Q: What does PBEsol on HSE06 geometries give for a N_Si-C_Si pair in diamond cubic silicon (Fd-3m) (charge 0, spin 1/2, about C3v symmetry, nucleus: N with 3 Si at 1.83 Å, part of the defect, 3.56 Å from the atom with the most spin) (remark: sensitive to the k-mesh)?
A: The quadrupolar coupling constant CQ for nitrogen-14 is -2.96 MHz and the spin density integrated over the atom's Voronoi cell is 0.010 electrons.

Q: What does transition-state theory on r2SCAN+rVV10 give for the reaction CH3S* + H2 → MeSH + H* at a full inhibitor layer of methanethiol (bound by MeSH → CH3S* + ½ H2; 7.8 per nm²) on clean Mo(110) (1.54 nm² periodic slab, gas held at 10 Pa) (remark: this method missed its lab check on layers' densities and losses)?
A: The activation energy of the reaction from the adsorbed state, from the local Arrhenius slope at 250 °C is 0.94 eV, the log10 of the frequency factor for reaction of the adsorbed molecule in s⁻¹ at 250 °C is 8.7, the decadic logarithm of the rate coefficient in s⁻¹ for reaction out of the adsorbed state at 250 °C is -0.4, the decadic logarithm of the reverse reaction rate constant, k in s⁻¹, at 250 °C is 11.9 and the log10 of the reactive sticking coefficient at 250 °C is -12.4.

Q: What does a mean-field microkinetic model on optB88-vdW//rev-vdW-DF2 (worse than guessing on published processes) give for thermal atomic layer deposition of Ir on Ir(211) from Ir(acac)(CO)2 and B2H6, with the metal precursor dosed first (doses: 10 Pa for 2 s then 100 Pa for 10 s, with 5 s purges, acac: acetylacetonate) (remark: this model missed its lab check; every site acts as a step edge in the model; the precursor already loosens a ligand as it lands; the model has no sink for the precursor's carbon, so any that stays limits growth; saturation is unsure, as dense layers rebuild the surface; unlimited, CVD-like growth from an endless supply of gas, with solid B favoured)?
A: The net Ir growth per cycle at 300 °C is 2.0 atoms/nm² and the net Ir growth per cycle at 400 °C is 25 atoms/nm².

Task: estimate the PBEsol result for a 180° domain wall on the (010) plane of Pca2_1 ZrO2 (0% a-axis and +3% b-axis strain transverse to the polar axis, tetragonal pattern maintained, polar layers in registry) (remark: not checked against measurements).
Answer: domain wall energy per unit area 253.4 mJ/m², barrier for the whole wall to move one step, with oxygen staying in its cation tetrahedron 21.8 mJ/m² and change in polarization across the wall, with oxygen staying in its cation tetrahedron 99.2 μC/cm²

Q: What does r2SCAN+rVV10 give for a free-standing (101) film of 6 cation layers cut from tetragonal (P42/nmc) ZrO2 (indexed on a 3.6 × 3.6 × 5.2 Å cell, bare, doped with 1 La for Zr and 1 interstitial H per 45 Å² cell, dopants in the middle layers) (remark: not checked against measurements)?
A: The dissolution energy of hexagonal La2O3 together with H2O (displaced host cations form monoclinic ZrO2) is 0.282 eV per La and the magnitude of the doping-induced change in the vacuum-level step is 0.33 eV.

Q: What does PBE0-D3(BJ)//ωB97X-D3(BJ) give for gaseous GeMe3(NEt2) (name: (diethylamino)trimethylgermane) (remark: not checked against measurements)?
A: The ionisation energy (vertical) is 7.32 eV and the ionization energy (adiabatic) is 6.89 eV.

Task: estimate the r2SCAN result for an O atom (bonded to 1 In and 2 Ga; 2.74 Å from the defect) at an O vacancy holding one H (charge -1; as H on metal; the missing O was bonded to 2 Ga and 1 Zn; nearest metals Ga at 1.6 Å, Zn at 1.6 Å, Ga at 1.9 Å, Zn at 3.6 Å and Ga at 3.8 Å) in amorphous InGaZnO4 (a-InGaZnO4) (remark: such values missed their lab check; a learned potential made the glass; metals trap two of the electrons, and in HSE06 such forms are almost never as stable as charge +1; includes a lasting rearrangement of the glass).
Answer: nuclear quadrupole coupling constant C_Q of ¹⁷O 5.91 MHz and electric-field-gradient (EFG) asymmetry η 0.45

Task: estimate the ωB97M-V//r2SCAN+rVV10 result for tricarbonyl(trimethylenemethane)ruthenium adsorbed on a full inhibitor layer of trimethoxy(propyl)silane (bound by Si(nPr)(OMe)3 + H* → SiC5H13O2* + CH4O; 2.5 per nm²) on amorphous HfO2 with 6.7 OH/nm² (1.19 nm² surface unit cell) (remark: not checked against measurements; one patch of a glass that a learned potential made).
Answer: E_ads of the molecule (negative = bound) -0.59 eV